Calculated properties

At the r²SCAN+rVV10 level, Si-N glass (24 at.% N, balance Si, ρ = 2.463 g/cm³) (remark: a learned potential made the glass) shows a Young's modulus (Y) of 144.740 GPa, an average coordination number of 3.733, an average nearest-neighbor bond length of 2.128 angstrom, a formation energy E_f of -0.238 eV per atom and a P of -1.148 GPa.
According to r²SCAN+rVV10, amorphous Si81N19 at 2.563 g/cm³ (remark: a learned potential made the glass) has a Young's modulus (Y) of 142.620 GPa, an average coordination number of 3.827, an average nearest-neighbor bond length of 2.171 angstrom, a formation energy E_f of -0.102 eV per atom and a P of 1.383 GPa.
According to r²SCAN+rVV10, Si-C glass (28 at.% C, balance Si, ρ = 2.130 g/cm³) (remark: a learned potential made the glass) has a Young's modulus (Y) of 110.005 GPa, an average nearest-neighbor bond length of 2.133 angstrom, a formation energy E_f of 0.369 eV per atom and a P of -5.549 GPa.
According to r²SCAN+rVV10, amorphous C85Si15 at 2.015 g/cm³ (remark: a learned potential made the glass) has a Young's modulus (Y) of 176.993 GPa, an average coordination number of 3.148, an average nearest-neighbor bond length of 1.607 angstrom, a formation energy E_f of 0.572 eV per atom and a P of -4.449 GPa.